- amorphous InGaZnO4, O atom (bonded to 2 In, 1 Ga and 1 Zn; 3.93 Å from the defect) at interstitial H (charge -1; as a hydroxyl; nearest metals Ga at 2.4 Å, Ga at 2.5 Å, Zn at 2.8 Å, Ga at 2.9 Å and Ga at 3.1 Å): r2SCAN meta-GGA (remark: not checked against measurements; a learned potential made the glass; metals trap two of the electrons, and in HSE06 such forms are almost never as stable as charge +1; without the cell's charged background, about 0.2 eV higher per unit of positive charge; with the core hole its sign may differ) initial-state O 1s binding energy relative to the average for oxygen in the defect-free film 0.48 eV, O 1s BE shift (initial state only, same atom, defective minus pristine) 0.08 eV